DFT results

compound; space group; method; remark; E_f [eV per atom]; measured
potassium molybdenum silver bromide K2MoAgBr6; Fm-3m; PET-OMat-S (machine-learned potential); -; -1.08; -
cobalt ruthenium silicide CoRuSi2; P4/mmm; DFT (r2SCAN); doubtful: it includes the strain energy of another functional's geometry; -0.44; -
ordered Ga0.5Al0.5Ni; Fm-3m; vdW-DF-cx; -; -0.55; -
iridium nickel silicide IrNiSi2; Pmc2_1; DFT (r2SCAN); doubtful: it includes the strain energy of another functional's geometry; -0.61; -
titanium vanadium oxide TiVO4; Cmmm; DFT-PBEsol; -; -2.76; -
tetragonal CsPb2Br5; -; DFT (LDA); doubtful: it includes the strain energy of another functional's geometry; -1.40; -
rhombohedral BaTiO3; R3m; AM05; -; -3.26; BaTiO3 (P4mm): formation enthalpy -1659.8 kJ/mol (298 K)
ordered Ca0.5Sr0.5RuO3; Fm-3m; DFT-PBEsol; -; -1.80; -